First-principles data

gaseous CF2I2, name: difluorodiiodomethane | ωB97M-V without VV10//ωB97X-D3(BJ) (remark: not checked against measurements) | mean static electronic polarizability 12.5 Å³
ZnEt2 adsorbed on bare MgO(100), associative (non-dissociative) adsorption at 0.71 nm⁻² | r2SCAN+rVV10 (remark: not checked against measurements) | adsorption energy (negative if bound) -0.94 eV
single Cu atom on suspended h-BN monolayer with a tetravacancy centred on one N whose 6 edge atoms are substituted by O | r2SCAN+rVV10 (remark: not checked against measurements) | barrier to pass through the sheet from where it lands 0.55 eV
a-Si₃N₄ slab terminated by NH₂ (4.3 nm⁻²) and NH (4.3 nm⁻²), reaction [C2HN3]H* + RuO4 → [C2HN3]ORuO2(OH)* at a full inhibitor layer of 1,2,4-triazole (bound by triazole + NH2* → C2H2N3* + NH3; 3.4 per nm²), surface cell area 1.16 nm², p = 10 Pa | transition-state theory on HSE06-D3(BJ)//r2SCAN+rVV10 (remark: not checked against measurements; its edge-sharing tetrahedra may be unusually reactive; one patch of a glass that a learned potential made; the slab has a lower form; with estimated vibrations) | Arrhenius activation energy of the reaction from the adsorbed state (250 °C) 1.17 eV | log10 of the rate constant of the reaction from the adsorbed state in s⁻¹ (250 °C) 0.4 | log10 of the reverse rate constant in s⁻¹ (250 °C) -16.7 | log10 of the reaction probability per collision (250 °C) -9.9
rupture of the Si–O linkage of Si(OH)F₂-OH by HF acting together with H₃O⁺ in water, associative alternative to the most favorable pathway found, 1 M etchant as a preformed complex, 3 added explicit waters | ωB97M-V/SMD//B3LYP-D4 (remark: this method missed its lab check) | Gibbs energy barrier at 25 °C (largest rise from the reactants or any minimum reached first) 47.4 kJ/mol
cassiterite (SnO₂), Ru_Sn, energetically preferred configuration in each charge state | DFT (r2SCAN) (remark: the supercell may bias an open shell's anisotropy; not checked against measurements) | slope of the formation energy with tensile biaxial strain in the (001) plane (charge +1, Fermi level at the valence band top) 74 meV/% | slope of the formation energy with tensile strain under uniaxial stress along [100] (charge +1, Fermi level at the valence band top) 15 meV/%
hexagonal ZnO (P63mc) with Y substituting for 6.25% of the Zn atoms (2.6×10²¹ cm⁻³), periodic charge-neutral doping, pristine r2SCAN lattice constants, SOC not included | TASK on r2SCAN geometries (remark: the same calculation in HSE06 missed its lab check) | optical effective mass along c (undoped host with as many electrons in rigid bands) 0.545 m_e | optical effective mass perpendicular to c (undoped host with as many electrons in rigid bands) 0.567 m_e
I-precovered Ru(0001) (5.9 I per nm²) with adsorbed CH₃, cell cross-section 1.02 nm^2 | RPBE//rev-vdW-DF2 (remark: the same calculation in rev-vdW-DF2 missed its lab check on clean surfaces) | adsorption energy (negative if bound) -1.29 eV | change in adsorption energy from the clean surface (positive if weaker) 0.49 eV
the reactant complex of the gas-phase addition VOCl3 + BH3 → VH(BH2O)Cl3, singlet | PW6B95-D3(BJ)//ωB97X-D3(BJ) (remark: not checked against measurements) | enthalpy at 298 K relative to the separated reactants -66.9 kJ/mol
the reaction Rh(MeCp)(chd)* + O* → Rh(cyclo[C(CH2)CHCHCHCH])(chd)* + OH* on Rh(211), chd: 1,3-cyclohexadiene | rev-vdW-DF2 | C-H distance in the transition state (breaking bond) 1.45 Å | H-O distance in the transition state (forming bond) 1.42 Å | magnitude of the transition state's imaginary frequency (rigid slab) 1453 cm-1 | net Bader charge on the adsorbate in the transition state -0.68 e | zero-point correction to the forward barrier -0.16 eV
O–F pair (neutral atoms, isolated), energies in the center-of-mass system, collision at zero impact parameter, lowest state found | scalar-relativistic MP2 (remark: not checked against measurements) | distance of closest approach (at 1 eV) 1.053 Å | distance of closest approach (at 3 eV) 1.002 Å | distance of closest approach (at 10 eV) 0.898 Å | distance of closest approach (at 100 eV) 0.592 Å | distance of closest approach (at 300 eV) 0.4319 Å | distance of closest approach (at 1000 eV) 0.2653 Å
dissociative electron ionisation of an isolated BF₃(NH₃) molecule into BF₂(NH₃)⁺, atomic fluorine and 2 outgoing electrons | PBE0-D3(BJ)//ωB97X-D3(BJ) (remark: not checked against measurements; a structure keeps a stray imaginary mode) | thermochemical threshold energy at 0 K 12.58 eV
gas-phase release of a singly charged hydrogen cation from GeH(NH₂)₃⁺ to form Ge(NH₂)₃ | ωB97M-V//ωB97X-D3(BJ) (remark: not checked against measurements) | dissociation energy at 0 K 8.26 eV
polar orthorhombic (Pca21) ZrO2 with N on 3.12% of the anion sites and compensating vacancies on 1.56% of the O sites, stress-free, Zr32O61N2 cell | r2SCAN+rVV10 (remark: not checked against measurements) | calculated band gap (counting any defect levels) 3.68 eV
gaseous NiCl2(NMe3), name: dichloro(trimethylamine)nickel | ωB97M-V//ωB97X-D3(BJ) (remark: the singlet is spin-contaminated, so the true gap is probably about twice this) | electronic energy of the singlet relative to the triplet 0.49 eV
formation of ZrCl₃ and CH₃Cl from ZrCl₄ and CH₃ via gas-phase abstraction | PBE0-D3(BJ)//ωB97X-D3(BJ) (remark: the same calculation in ωB97M-V missed its lab check on activation energies; the saddle lies below the separated products) | activation enthalpy at 298 K (from separated reactants, doublet path) 77.6 kJ/mol
wurtzite CdSe, P_Se | hybrid DFT (HSE06) (remark: spin-orbit coupling matters here, and is left out; a lower state may be missing; a charge may not be stable; not checked against measurements) | transition level above valence band (+1/0) 0.32 eV | transition level below conduction band (+1/0) 1.27 eV | transition level above valence band (0/-1) 0.46 eV | transition level below conduction band (0/-1) 1.12 eV [measured: CdSe (P63mc): defect level above the valence band 120 meV (for P, acceptor)]
amorphous mixed oxide of indium, gallium and zinc in the atomic proportions 3:1:2, In atom (bonded to 6 O at 2.14 to 2.45 Å), defect-free, melt-quenched sample 2 | HSE06 on r2SCAN geometries (remark: such values missed their lab check, which had only other elements; a learned potential made the glass) | quadrupole coupling C_Q of ¹¹⁵In 229 MHz
carbon-doped oxide (SiCOH) with one CH3 for every three Si (amorphous Si₃₀C₁₀O₅₅H₃₀ model), reaction Si-CH3 + H2O → Si-OH + CH4 of one molecule with one Si-CH3 bond, before reaction, with the molecule adjacent to one 1.83 Å bond selected for low transition-state energy, the Si under attack bound to 3 O and 1 C, the leaving C to 3 H and 1 Si at 109°, 111° and 113° from the bond | r2SCAN+rVV10 (remark: the glass is a bond-switching model) | distance from the attacked Si to the leaving C 1.83 Å | distance from the attacked Si to the molecule's O 5.20 Å | distance from the molecule's O to the transferred H 0.97 Å | distance from the leaving C to the transferred H 4.15 Å
gaseous ZnEt2(AsH3), name: (arsine)diethylzinc | PBE0-D3(BJ)//ωB97X-D3(BJ) (remark: not checked against measurements) | vertical ionization energy 8.04 eV | adiabatic ionization energy 7.38 eV
non-crystalline SiO₂ with 4.1 surface OH groups per square nanometer, Mo(CO)6 adsorbed on a full inhibitor layer of methanesulfonic acid (bound by MeSO3H + OH* → CH3SO3* + H2O; 3.4 per nm²), simulation cell cross-section 1.45 nm² | ωB97M-V//r2SCAN+rVV10 (remark: not checked against measurements; one patch of a glass that a learned potential made; the slab has a lower form) | molecular adsorption energy (negative if bound) -0.68 eV
a-InGaZnO₄ (cooling rate 270 K/ps), O atom (bonded to 1 In, 1 Ga and 1 Zn at 1.80 to 2.10 Å), defect-free, melt-quenched sample 2 | HSE06 on r2SCAN geometries (remark: such values missed their lab check; a learned potential made the glass; the sign means little, as η is near 1) | quadrupole coupling C_Q of ¹⁷O 4.69 MHz
gaseous OsBr2⁺, sextet, cation of: osmium dibromide | ωB97X-D3(BJ) | Hirshfeld charge on the Os atom 0.75 e | Hirshfeld charge on each Br atom 0.12 e | Hirshfeld spin population on the Os atom 3.99 | Hirshfeld spin population on each Br atom 0.51
gas-phase reaction TiCp(OMe)3 + HF → TiCpF(OMe)2 + MeOH | ωB97M-V//PBE0-D3(BJ) (remark: not checked against measurements; the reactants first form a complex; the barrier from the reactants' complex may be much higher) | activation enthalpy at 298 K (one step, from separated reactants) -16.1 kJ/mol | Gibbs energy of activation at 298 K and 1 bar (one step, from separated reactants) 33 kJ/mol | Gibbs energy of activation at 500 K and 1 bar (one step, from separated reactants) 66 kJ/mol | Gibbs energy of activation at 700 K and 1 bar (one step, from separated reactants) 99 kJ/mol